First-principles data

According to r2SCAN+D4, MgCdSeS (Pmm2) (remark: doubtful: it includes the strain energy of another functional's geometry) has an E_mix (ref. MgCdS2 and MgCdSe2, both Pmmn) of 18.49 meV atom⁻¹.